Hf2Bi4Cu4O8Se3S [Amm2, No. 38]; SevenNet-l3i5 (machine-learned potential); mean atomic volume: 15.2 A^3/atom